First-principles data

C on Si's site with added H near the interface of nitrided SiO2 on the polar faces of 4H-SiC, 0.7 Å inside 4H-SiC at interface 1 with nitrided SiO2 (Si face, (0001)) by TASK (remark: one site in one model; the passivant doesn't stay bonded at the defect; the same calculation in HSE06 missed its lab check) -> transition level above valence band of 4H-SiC (+1/0) 1.22 eV, transition level above valence band of 4H-SiC (0/-1) 2.17 eV